compound	symmetry	case	method	theoretical smallest direct gap [eV]	observed
CdZrO3	Pnma	-	GGA-PBEsol	2.618	-
rhombohedral Al2O3	R3m, rhombohedral	biaxially strained by +1.5% in the (0001) plane	N12-SX	6.285	unstrained Al2O3 (α, R-3c): band gap = 8.8 eV (direct)